Within transition-state theory on optB88-vdW//r2SCAN+rVV10, the reaction C2H5S* + H2O → EtSH + OH* at a full inhibitor layer of ethanethiol (bound by EtSH + OH* → C2H5S* + H2O; 3.3 per nm²) on amorphous HfO2 with 6.7 OH per nm² (1.19 nm² cell, gas at 10 Pa) (remark: r2SCAN+rVV10 missed its lab check on layers' densities and losses; one patch of a glass that a learned potential made; the reference surface relaxed to a lower form) is found to have a Arrhenius activation energy of desorption of the gaseous product (250 °C) of 0.64 eV and a log10 of the rate constant of desorption of the gaseous product in s⁻¹ (250 °C) of 11.0.

Within transition-state theory on HSE06-D3(BJ)//r2SCAN+rVV10, the reaction C3H9Si* + HNMe2 → C5H15NSi + H* (HNMe2 = dimethylamine) at a full inhibitor layer of (dimethylamino)trimethylsilane (bound by SiMe3(NMe2) + H* → SiC3H9* + C2H7N; 0.7 per nm²) on methylated a-SiO2 (SiOCH model) with 2.8 Si-CH3 and 1.4 OH per nm² (1.45 nm² periodic slab, gas held at 10 Pa) (remark: r2SCAN+rVV10 missed its lab check on layers' densities and losses; one patch of a glass that a learned potential made; the slab may have a lower form) is found to have a Arrhenius activation energy of desorption of the gaseous product (250 °C) of 0.72 eV and a log10 of the rate constant of desorption of the gaseous product in s⁻¹ (250 °C) of 11.2.

The reaction N-H* + Rh(acac)3 → N-Rh(acac)2* + Hacac (Rh(acac)3 = tris(acetylacetonato)rhodium) on amorphous Si3N4 with surface densities of 4.3 NH2 and 4.3 NH per nm² (2.33 nm² periodic slab, gas held at 10 Pa) was studied in transition-state theory on rev-vdW-DF2//r2SCAN+rVV10 (remark: not checked against measurements; its edge-sharing tetrahedra may be unusually reactive; one patch of a glass that a learned potential made; the slab has a lower form), where its Arrhenius activation energy of desorption of the gaseous product (250 °C) equals 0.98 eV and its log10 of the rate constant of desorption of the gaseous product in s⁻¹ (250 °C) equals 9.9.